First-principles data

According to revPBE, Al6AgCo3Ir2 (P-3m1, No. 164) has an electronic density of states near the Fermi level (within about 0.4 eV) of 0.443 states/eV per atom.